DFT results

Within GGA-PBEsol, ordered Al₀.₅In₀.₅N in P4/mmm is found to have a ΔE_mix vs. Fm3̄m AlN and Fm3̄m InN of 270.3 meV atom⁻¹.
ordered Al₀.₇₅In₀.₂₅N in Pm3̄m was studied in r2SCAN+D3(BJ) (remark: doubtful: it includes the strain energy of another functional's geometry), where its ΔE_mix vs. Fm3̄m AlN and Fm3̄m InN equals 294.7 meV atom⁻¹.